Relaxed structures from a DFT study of a free-standing 0.73 nm thick (001) film of HfSi2 (Cmcm); 4 atomic layers

They can include metastable forms, forms that only their symmetry keeps from distorting, and reference structures, such as a clean host or a free molecule. Many lattices were held, and may come from another functional.

A film (4 Hf and 8 Si atoms), relaxed in PBEsol:
12
Lattice="3.6583 0 0 1.8291 7.2929 0 0 0 20.5" pbc="T T F"
Si 1.829 0.512 7.411
Si 3.658 3.718 7.63
Hf 1.829 5.798 7.622
Hf 3.658 1.481 9.252
Si 1.829 3.659 9.294
Si 3.658 6.475 9.388
Si 1.829 0.818 11.112
Si 3.658 3.634 11.206
Hf 1.829 5.812 11.248
Hf 3.658 1.495 12.878
Si 1.829 3.575 12.87
Si 3.658 6.781 13.089

A film (4 Hf and 8 Si atoms), relaxed in r2SCAN:
12
Lattice="3.6583 0 0 1.8291 7.2929 0 0 0 20.5" pbc="T T F"
Si 1.829 0.501 7.391
Si 3.658 3.706 7.617
Hf 1.829 5.795 7.609
Hf 3.658 1.485 9.246
Si 1.829 3.662 9.277
Si 3.658 6.502 9.378
Si 1.829 0.791 11.122
Si 3.658 3.631 11.223
Hf 1.829 5.808 11.254
Hf 3.658 1.498 12.891
Si 1.829 3.587 12.883
Si 3.658 6.792 13.109
